When a (110) slab of La$_{2}$Rh$_{2}$Ga [Cmce, no. 64] (7.6-Å-thick slab) is calculated with DFT (PBEsol), the density of states within about 0.2 eV of the Fermi energy is 0.879 states/eV per atom.

When La$_{4}$Ni$_{5}$PtMn$_{2}$Si$_{8}$ [I$\bar{4}$2m, no. 121] is calculated with SevenNet-l3i5 (machine-learned potential), the ΔE$_{f}$ is -0.78 eV atom⁻¹.

We ran PET-OMAD-S (machine-learned potential) on a neutral La interstitial in BaLaTe2 [P63/mmc] (32-atom cell, from the pure elements) and found that its formation energy E$_{f}$ is 2.27 eV.

When a Sn substitutional on Sb in Pd$_{2}$SbTe$_{3}$ [P$\bar{3}$, no. 147] (substituted fraction x = 1/6) is calculated with r2SCAN meta-GGA, the a-axis length is 8.122 Å, the c-axis lattice parameter is 5.184 Å, the average bond length at the dopant site (3 nearest neighbors) is 2.780 Å and the per-atom volume change ΔV/V$_{0}$ is 0.233 %.

We ran DFT (PBEsol) on Ca$_{4}$Ir [I4$_{1}$/amd, no. 141] and found that its atomic volume is 32.3 Å³/atom.

We ran MS0 on the (010) surface of LaGaSe2 [Pmc21] (11.6 Å film) (remark: doubtful: it includes the strain energy of another functional's geometry) and found that its surface formation energy is 0.74 J/m².

When a neutral vacant Ge site in a sheet of NbGeTe$_{4}$ (supercell of 36 atoms) is calculated with HISS (remark: doubtful), the WF is 4.81 eV.

We ran MACE-MPA-0 (machine-learned potential) on In$_{4}$Al$_{2}$AsSb$_{5}$ [C2, no. 5] and found that its ΔE$_{f}$ is -0.16 eV atom⁻¹.

We ran HSE06 hybrid DFT on a (110) slab of Ce$_{2}$Si$_{7}$ [Cmmm, no. 65] (22.8-Å-thick slab) and found that its calculated energy gap is 0.00 eV.

We ran r2SCAN meta-GGA on a (11$\bar{2}$0) slab of Y$_{3}$C$_{2}$ [R$\bar{3}$m, no. 166] (9.0-Å-thick slab) and found that its WF is 2.58 eV.

We ran vdW-DF-cx on AuCu$_{4}$Sn$_{3}$ [Pmm2, no. 25] and found that its density of states within about 0.4 eV of the Fermi energy is 0.399 states/eV per atom.

We ran r2SCAN meta-GGA on a (010) slab of In$_{3}$BAs$_{2}$Sb$_{2}$ [Cm, no. 8] (6.3-Å-thick slab) and found that its IP is 4.98 eV.

We ran DFT (PBEsol) on a Ti substitutional on Hf (site 2 of 2) in SrHf$_{3}$As$_{4}$ [P6$_{3}$/mmc, no. 194] (substituted fraction x = 1/18) and found that its density of states within about 0.4 eV of the Fermi energy is 0.368 states/eV per atom.

We ran r2SCAN+rVV10 on a Cd substitutional on Te (site 3 of 3) in α-arsenic telluride [C2/m, no. 12] (substituted fraction x = 1/18) and found that its a-axis length is 14.29 Å, its lattice parameter b is 4.057 Å, its c-axis lattice parameter is 10.03 Å, its average bond length at the dopant site (3 nearest neighbors) is 2.895 Å and its per-atom volume change ΔV/V$_{0}$ is -1.384 %.

We ran SOGGA on a neutral I antisite on the Te site in K$_{2}$TeBr$_{4}$I$_{2}$ [C2/m, no. 12] (supercell of 36 atoms) (remark: doubtful) and found that its calculated largest energy gap near the Fermi level is 0.501 eV.

We ran MS2 on USOCl$_{2}$ [R3m, no. 160] (remark: doubtful: it includes the strain energy of another functional's geometry) and found that its ΔE$_{mix}$ vs. R$\bar{3}$m UO$_{2}$Cl$_{2}$ and R$\bar{3}$m US$_{2}$Cl$_{2}$ is 12.24 meV atom⁻¹.

When indium monosulfide (InS) [C2/m, no. 12] is calculated with MACE-MPA-0+D3(BJ) (machine-learned potential), the bulk elastic modulus is 38 GPa.

We ran HISS on the (110) surface of RbIn4I5 [I4/m] (7.7 Å film) and found that its E$_{vac}$ − E$_{CBM}$ is 2.56 eV.

When a (11$\bar{2}$0) slab of Y$_{5}$P$_{4}$Sb [R$\bar{3}$m, no. 166] (8.0-Å-thick slab) is calculated with rev-vdW-DF2, the density of states within about 0.2 eV of the Fermi energy is 0.181 states/eV per atom.

We ran r2SCAN+D3(BJ) on an I substitutional on Te (site 2 of 2) in In$_{4}$Te$_{2}$SeS [R3m, no. 160] (substituted fraction x = 1/8) and found that its a-axis length is 4.149 Å, its c-axis lattice parameter is 51.31 Å, its average bond length at the dopant site (3 nearest neighbors) is 2.990 Å and its per-atom volume change ΔV/V$_{0}$ is 0.505 %.

When a (001) film of Cr$_{3}$Co (parent-cubic {110} orientation, with a thickness of about 8 Å) is calculated with r2SCAN meta-GGA (remark: doubtful), the WF is 4.80 eV.

When a Ca substitutional on Ba in barium yttrium oxide (BaY$_{2}$O$_{4}$) [Fd$\bar{3}$m, no. 227] (substituted fraction x = 1/8) is calculated with M06-2X, the calculated largest energy gap near the Fermi level is 7.259 eV and the calculated energy gap between occupied and unoccupied states is 7.259 eV.

When a neutral Ag-on-Ir antisite (14-fold site) in Sc4Ir3Ag [R-3m] (32-atom cell, from the pure elements) is calculated with HSE06 hybrid DFT (remark: doubtful: it includes the strain energy of another functional's geometry), the formation energy E$_{f}$ is 1.80 eV.

When a (110) slab of Co$_{4}$ZnGa$_{3}$ [P4/mmm, no. 123] (4.0-Å-thick slab) is calculated with HSE06 hybrid DFT, the density of states within about 0.2 eV of the Fermi energy is 0.208 states/eV per atom, the spin polarization ratio near the Fermi energy is 29.00 % and the maximum local spin moment is 1.881 μB.